Computed values

r²SCAN gives Y5Ta2O12 [C2/m] an elastic constant C44 of 59.4 GPa, an elastic constant C55 of 78.2 GPa, an elastic constant C66 of 63.2 GPa, an elastic constant C15 of -4.2 GPa, an elastic constant C25 of -0.7 GPa and an elastic constant C35 of 3.9 GPa.
r²SCAN predicts that Ba2ScTaS6 [P21/c] has an elastic constant C11 of 112 GPa, an elastic constant C12 of 59.4 GPa, an elastic constant C13 of 60.1 GPa, an elastic constant C22 of 114 GPa, an elastic constant C23 of 43.7 GPa and an elastic constant C33 of 131 GPa.
r²SCAN predicts that VRu2Pt [P4/mmm] has an elastic constant C11 of 478 GPa, an elastic constant C12 of 191 GPa, an elastic constant C13 of 228 GPa, an elastic constant C33 of 446 GPa, an elastic constant C44 of 240 GPa and an elastic constant C66 of 211 GPa.
r²SCAN gives MgIr2Ga [Fm-3m] an elastic constant C11 of 337 GPa, an elastic constant C12 of 146 GPa and an elastic constant C44 of 120 GPa.
r2SCAN+rVV10 predicts that C12H8BrFO [Cc] has an elastic constant C11 of 14.9 GPa, an elastic constant C12 of 11.4 GPa, an elastic constant C13 of 9.4 GPa, an elastic constant C22 of 19.5 GPa, an elastic constant C23 of 8.1 GPa and an elastic constant C33 of 16.5 GPa.
r2SCAN+rVV10 gives Y2GeSb [Cmcm] an elastic constant C11 of 132 GPa, an elastic constant C12 of 27.9 GPa, an elastic constant C13 of 75.9 GPa, an elastic constant C22 of 153 GPa, an elastic constant C23 of 15.1 GPa and an elastic constant C33 of 119 GPa.
r2SCAN+U predicts that Ca2MnTiO6 [P21/c] has an elastic constant C11 of 330 GPa, an elastic constant C12 of 136 GPa, an elastic constant C13 of 120 GPa, an elastic constant C22 of 325 GPa, an elastic constant C23 of 112 GPa and an elastic constant C33 of 358 GPa.
r²SCAN gives spinel zinc thiochromite an elastic constant C11 of 145 GPa, an elastic constant C12 of 72.0 GPa and an elastic constant C44 of 55.9 GPa.
r²SCAN gives HfTiNbPt [P4mm] an elastic constant C11 of 215 GPa, an elastic constant C12 of 165 GPa, an elastic constant C13 of 124 GPa, an elastic constant C33 of 238 GPa, an elastic constant C44 of 71.7 GPa and an elastic constant C66 of 73.9 GPa.
r²SCAN gives Pd4GeSi3 [Pm] an elastic constant C44 of 77.6 GPa, an elastic constant C55 of 96.4 GPa, an elastic constant C66 of 79.3 GPa, an elastic constant C15 of 3.4 GPa, an elastic constant C25 of 0.6 GPa and an elastic constant C35 of -5.3 GPa.
r2SCAN+U gives AgNiF4 [P21/c] an elastic constant C46 of -24.1 GPa.
r2SCAN+rVV10 gives ZnIn2SeS3 [P1] an elastic constant C44 of 29.8 GPa, an elastic constant C55 of 29.6 GPa, an elastic constant C66 of 34.5 GPa, an elastic constant C14 of 0.3 GPa, an elastic constant C15 of -2.4 GPa and an elastic constant C16 of 3.2 GPa.